DFT results

DFT (r2SCAN) gives CuCaGe in #194 a Bader partial charge averaged over Ca sites of 1.42 e, a Bader partial charge averaged over Cu sites of -0.46 e and a Bader partial charge averaged over Ge sites of -0.96 e.

DFT (r2SCAN) gives PdTl<sub>3</sub>Na<sub>3</sub>O<sub>8</sub> in #166 a Bader partial charge averaged over Na sites of 0.88 e, a Bader partial charge averaged over Tl sites of 1.51 e, a Bader partial charge averaged over Pd sites of 1.47 e and a Bader partial charge averaged over O sites of -1.08 e.

DFT (r2SCAN) gives CuMgSi in #129 a Bader partial charge averaged over Mg sites of 1.61 e, a Bader partial charge averaged over Cu sites of -0.42 e and a Bader partial charge averaged over Si sites of -1.18 e.

r2SCAN+rVV10 gives SnGeTe<sub>3</sub> in #162 a Bader partial charge averaged over Sn sites of 0.73 e, a Bader partial charge averaged over Ge sites of 0.32 e and a Bader partial charge averaged over Te sites of -0.35 e.

DFT (r2SCAN) gives Pt<sub>7</sub>Ni<sub>5</sub> in #6 a Bader partial charge averaged over Ni sites of 0.37 e and a Bader partial charge averaged over Pt sites of -0.27 e.

DFT (r2SCAN) predicts that Ga<sub>2</sub>Ru<sub>3</sub>Cr in #123 has a Bader partial charge averaged over Cr sites of 0.90 e, a Bader partial charge averaged over Ru sites of -0.65 e and a Bader partial charge averaged over Ga sites of 0.53 e.

DFT (r2SCAN) gives Li4BaN2 in I41/amd a Bader partial charge averaged over Li sites of 0.85 e, a Bader partial charge averaged over Ba sites of 1.22 e and a Bader partial charge averaged over N sites of -2.30 e.

r2SCAN+rVV10 gives KZC in #62 a Bader partial charge averaged over K sites of 0.88 e, a Bader partial charge averaged over Zn sites of 1.15 e and a Bader partial charge averaged over Cl sites of -0.73 e.

DFT (r2SCAN) predicts that SrCaPd10 in Pmmm has a Bader partial charge averaged over Sr sites of 1.44 e, a Bader partial charge averaged over Ca sites of 1.48 e and a Bader partial charge averaged over Pd sites of -0.29 e.

r2SCAN+rVV10 gives ScY<sub>2</sub>Tl<sub>3</sub>S<sub>6</sub> in #12 a Bader partial charge averaged over Tl sites of 0.62 e, a Bader partial charge averaged over Y sites of 2.01 e, a Bader partial charge averaged over Sc sites of 1.88 e and a Bader partial charge averaged over S sites of -1.29 e.

r2SCAN+U gives Ni<sub>2</sub>Fe<sub>3</sub>WP<sub>6</sub>O<sub>24</sub> in #146 a Bader partial charge averaged over Ni sites of 1.46 e, a Bader partial charge averaged over Fe sites of 2.07 e, a Bader partial charge averaged over W sites of 2.99 e, a Bader partial charge averaged over P sites of 3.90 e and a Bader partial charge averaged over O sites of -1.48 e.

DFT (r2SCAN) gives In<sub>4</sub>PtLa in #63 a Bader partial charge averaged over La sites of 1.44 e, a Bader partial charge averaged over Pt sites of -1.49 e and a Bader partial charge averaged over In sites of 0.01 e.

r2SCAN+U+rVV10 gives FrMoBr6 in C2/c a Bader partial charge averaged over Fr sites of 0.87 e, a Bader partial charge averaged over Mo sites of 1.82 e and a Bader partial charge averaged over Br sites of -0.45 e.

r2SCAN+rVV10 predicts that Ag<sub>2</sub>SHCl in #99 has a Bader partial charge averaged over Ag sites of 0.52 e, a Bader partial charge averaged over H sites of 0.01 e, a Bader partial charge averaged over S sites of -0.37 e and a Bader partial charge averaged over Cl sites of -0.67 e.

DFT (r2SCAN) predicts that MgAlO<sub>5</sub>P in #14 has a Bader partial charge averaged over Mg sites of 1.78 e, a Bader partial charge averaged over Al sites of 2.59 e, a Bader partial charge averaged over P sites of 3.92 e and a Bader partial charge averaged over O sites of -1.66 e.

r2SCAN+rVV10 gives LaBaI<sub>5</sub> in #11 a Bader partial charge averaged over Ba sites of 1.49 e, a Bader partial charge averaged over La sites of 1.87 e and a Bader partial charge averaged over I sites of -0.67 e.